First-principles data

| formula | symmetry | case | method | result |
|---|---|---|---|---|
| C14H20CoN18S2 | P-1 | - | r2SCAN+rVV10 | bulk elastic modulus 14 GPa |
| La7GdO12 | I212121 | - | r2SCAN shifted to the HSE06 gap | index of refraction for a-polarized light (589 nm) 1.99; b-axis refractive index at 589 nm 1.98; refractive index n_c at 589 nm 1.98 |
| Y3FeAl3Ge2 (yttrium iron aluminum germanide) | P-62m | - | DFT-r2SCAN | average volume per atom 19.5 A^3/atom |
| LiYPb2 | P4/mmm | - | DFT-r2SCAN | L* 82; CIE 1976 a* coordinate 3; CIELAB yellow-blue coordinate b* 6; CIELAB chroma C* 6 |
| CaYCuS3 (calcium yttrium copper sulfide) | P21/m | - | DFT-r2SCAN | electron effective mass along the b axis 0.33 m0; electron m* (∥ a) 0.41 m0 |
| Cs2MnBr4Cl2 | I4/mmm | - | r2SCAN+U+rVV10 | Cs 5p electron count per atom (filled states) 6.0; cesium 5p band centre (filled states only, valence band top at zero) -6.52 eV; Mn 3d electron count per atom (filled states) 5.1; manganese 3d band centre (filled states only, valence band top at zero) -4.21 eV; Br 4p electron count per atom (filled states) 5.5; bromine 4p band centre (filled states only, valence band top at zero) -1.56 eV |
| Eu2MgIrO6 | P21/c | 193Ir Mössbauer spectrum | DFT-r2SCAN | Ir isomer shift δ (vs. Ir metal) -0.45 mm/s |
| SrGa2S4 (strontium gallium sulfide) | Fddd | - | DFT-r2SCAN | bulk elastic modulus 43 GPa |